Relaxed structures from a DFT study of the reaction SiH3CH3(g) → SiH2CH3* + H* (dissociative adsorption) at the two atoms of one dimer (bare Si and bare Si) on clean Si(001)-2×1, with one P atom in the nearest like top site that isn't bonded to the site

They can include metastable forms and reference structures, such as a clean host or a free molecule. Learned potentials proposed many of the starting structures, and made any amorphous part.

A slab (CH38PSi112, net moment 1 μB), relaxed in r2SCAN+rVV10 with the first 64 atoms held:
152
Lattice="15.3748 0 0 0 15.3748 0 0 0 25" pbc="T T F"
H 1.922 0.789 6
H 5.766 0.789 6
H 9.609 0.789 6
H 13.453 0.789 6
H 1.922 3.055 6
H 5.766 3.055 6
H 9.609 3.055 6
H 13.453 3.055 6
H 1.922 4.633 6
H 5.766 4.633 6
H 9.609 4.633 6
H 13.453 4.633 6
H 1.922 6.899 6
H 5.766 6.899 6
H 9.609 6.899 6
H 13.453 6.899 6
H 1.922 8.476 6
H 5.766 8.476 6
H 9.609 8.476 6
H 13.453 8.476 6
H 1.922 10.742 6
H 5.766 10.742 6
H 9.609 10.742 6
H 13.453 10.742 6
H 1.922 12.32 6
H 5.766 12.32 6
H 9.609 12.32 6
H 13.453 12.32 6
H 1.922 14.586 6
H 5.766 14.586 6
H 9.609 14.586 6
H 13.453 14.586 6
Si 1.922 1.922 6.968
Si 5.766 1.922 6.968
Si 9.609 1.922 6.968
Si 13.453 1.922 6.968
Si 1.922 5.766 6.968
Si 5.766 5.766 6.968
Si 9.609 5.766 6.968
Si 13.453 5.766 6.968
Si 1.922 9.609 6.968
Si 5.766 9.609 6.968
Si 9.609 9.609 6.968
Si 13.453 9.609 6.968
Si 1.922 13.453 6.968
Si 5.766 13.453 6.968
Si 9.609 13.453 6.968
Si 13.453 13.453 6.968
Si 0 1.922 8.327
Si 3.844 1.922 8.327
Si 7.687 1.922 8.327
Si 11.531 1.922 8.327
Si 0 5.766 8.327
Si 3.844 5.766 8.327
Si 7.687 5.766 8.327
Si 11.531 5.766 8.327
Si 0 9.609 8.327
Si 3.844 9.609 8.327
Si 7.687 9.609 8.327
Si 11.531 9.609 8.327
Si 0 13.453 8.327
Si 3.844 13.453 8.327
Si 7.687 13.453 8.327
Si 11.531 13.453 8.327
Si 3.879 0.001 9.697
Si 7.648 -0.001 9.691
Si 11.567 -0.001 9.679
Si 15.324 0.001 9.678
Si 3.887 3.844 9.67
Si 7.655 3.845 9.673
Si 11.581 3.844 9.684
Si 15.337 3.843 9.694
Si 3.878 7.686 9.695
Si 7.647 7.69 9.687
Si 11.571 7.687 9.675
Si 15.325 7.686 9.677
Si 3.893 11.531 9.676
Si 7.651 11.53 9.677
Si 11.568 11.532 9.693
Si 15.339 11.531 9.693
Si 1.901 -0.001 10.942
Si 1.94 3.842 10.938
Si 9.614 3.85 10.928
Si 1.901 7.686 10.942
Si 9.616 7.7 10.933
Si 1.942 11.53 10.939
Si 9.6 11.53 10.949
Si 9.613 15.364 10.948
Si 13.443 0.004 11.136
Si 5.769 3.844 11.113
Si 13.446 7.683 11.132
Si 5.773 11.53 11.129
Si 5.768 0 11.161
Si 13.454 3.846 11.161
Si 5.767 7.685 11.156
Si 13.454 11.529 11.157
Si 9.642 1.925 12.236
Si 9.65 5.775 12.231
Si 1.921 1.923 12.268
Si 1.918 5.762 12.267
Si 1.923 9.608 12.269
Si 9.618 9.61 12.267
Si 9.602 13.449 12.278
Si 1.922 13.451 12.269
Si 5.763 1.949 12.545
Si 5.767 5.741 12.546
Si 13.437 1.917 12.563
Si 13.429 5.774 12.561
Si 5.773 9.617 12.552
Si 13.443 9.594 12.551
Si 5.771 13.438 12.556
Si 13.449 13.463 12.55
Si 7.83 2.041 13.736
Si 7.846 5.666 13.723
Si 0.101 1.811 13.802
Si 11.39 1.854 13.797
Si 3.737 2.037 13.805
Si 3.737 5.648 13.801
Si 0.096 5.873 13.799
Si 11.386 5.877 13.798
Si 0.102 9.496 13.8
Si 11.422 9.474 13.811
Si 3.744 9.723 13.802
Si 7.817 9.692 13.775
Si 3.74 13.337 13.801
Si 7.794 13.342 13.816
Si 11.421 13.545 13.802
Si 0.103 13.562 13.802
Si 0.974 3.843 14.536
Si 2.865 7.687 14.523
Si 0.978 11.528 14.535
Si 10.551 11.507 14.524
Si 2.867 15.373 14.531
Si 8.676 0.008 14.554
Si 8.639 7.674 14.705
Si 10.701 3.863 14.807
P 8.387 3.852 15.045
Si 10.891 0.007 15.208
Si 8.33 11.504 15.243
Si 0.644 -0.001 15.257
Si 3.2 3.843 15.268
Si 0.645 7.684 15.253
Si 10.948 7.677 15.312
Si 3.204 11.53 15.264
H 7.773 7.891 16.205
H 5.811 5.564 16.441
H 5.107 7.059 17.087
C 5.846 6.277 17.267
H 8.639 6 17.479
Si 7.542 6.986 17.458
H 5.559 5.742 18.176
H 7.686 7.991 18.534
